Calculations on the (30-31) surface plane of hexagonal ReIr<sub>3</sub> in P6<sub>3</sub>/mmc, hexagonal with DFT-r2SCAN yield a surface energy of 3.0 J/m2. With r²SCAN+rVV10, we obtain for the (101) surface of InSbS3 in P21/m a surface energy of 0.4 J/m2.